DFT results

We ran HSE06 on the (001) surface of K2TlBr3 (Immm) (13.9 Å film) and found that its surface energy γ is 0.21 J/m².

We ran AM05 on the (1 0 1) surface of tetragonal ditungsten boride (I4/mcm) (3.6 Å slab) (remark: doubtful: it includes the strain energy of another functional's geometry) and found that its surface energy γ is 3.77 J/m².

When the (11-20) surface of LaPtAs (P-6m2) (8.7 Å film) is calculated with PET-OMat-S (machine-learned potential), the surface energy γ is 1.07 J/m².

We ran PET-OMat-S (machine-learned potential) on the (10-10) surface of rhombohedral Sc4Pd2AuGa (R-3m) (5.4 Å slab) and found that its surface energy γ is 1.22 J/m².

We ran PET-OMat-S+D3(BJ) (machine-learned potential) on the (11-20) surface of trigonal ordered AlAs0.5Sb0.5 (P3m1) (4.2 Å slab) and found that its surface energy γ is 0.67 J/m².

We ran vdW-DF3-opt2 on the (11-20) surface of trigonal AlSnO3 (P-31m) (7.5 Å slab) (remark: doubtful: it includes the strain energy of another functional's geometry) and found that its surface energy γ is 0.82 J/m².

We ran MEAM (force field) on the (100) surface of FeCo8 (I4/mmm) (14.8 Å film) and found that its surface energy γ is 2.18 J/m².

We ran PBEsol on the (11-20) surface of rhombohedral Ag5Cu3 (R3m) (5.6 Å slab) and found that its surface energy γ is 1.28 J/m².

When the (10-10) surface of Zr3RhCo2Ga3 (P-62m) (12.0 Å film) is calculated with r2SCAN, the surface energy γ is 2.24 J/m².

When the (0 1 0) surface of orthorhombic InTiF5 (Imm2) (4.5 Å slab) is calculated with r2SCAN (remark: doubtful: it includes the strain energy of another functional's geometry), the surface energy γ is 0.16 J/m².

We ran PBEsol+D3 on the (11-20) surface of trigonal MgHgBeS3 (P3m1) (7.7 Å slab) (remark: doubtful: it includes the strain energy of another functional's geometry) and found that its surface energy γ is 0.47 J/m².

When the (11-20) surface of trigonal MgYAu2Zn2 (P-3m1) (6.7 Å slab) is calculated with PET-MAD-S 1.6 (machine-learned potential), the surface energy γ is 1.29 J/m².

When the (1 0 0) surface of orthorhombic TiVO4 (Pmma) (5.7 Å slab) is calculated with PBEsol, the surface energy γ is 0.59 J/m².

When the (10-10) surface of Ca3PtGa3Sn2 (P-62m) (18.7 Å film) is calculated with r2SCAN, the surface energy γ is 0.81 J/m².

We ran HSE06 on the (1 1 0) surface of tetragonal Al2SbBi (I-42d) (13.3 Å slab) and found that its surface energy γ is 0.54 J/m².

When the (1 1 0) surface of monoclinic V4Mo5 (C2/m) (3.7 Å slab) is calculated with HSE06 (remark: doubtful: it includes the strain energy of another functional's geometry), the surface energy γ is 3.18 J/m².